| compound | method | remark | log10 of the forward rate constant in s⁻¹ at 200 °C, per site at unit coverages | log10 of the forward rate constant in s⁻¹ at 300 °C, per site at unit coverages | log10 of the forward rate constant in s⁻¹ at 400 °C, per site at unit coverages | base-10 logarithm of the per-site reverse rate constant in s⁻¹ at 300 °C and unit coverages |
|---|---|---|---|---|---|---|
| reaction Al(N(CH3)2)2* + CuI* → Al(N(CH3)2)2I* + Cu* on Al/Cu-terminated θ-CuAl2(101) | harmonic transition-state theory on optB88-vdW//rev-vdW-DF2 | the same calculation in rev-vdW-DF2 missed its lab check on barriers; the surface itself rearranges | 11.6 | 11.7 | 11.8 | 8.7 |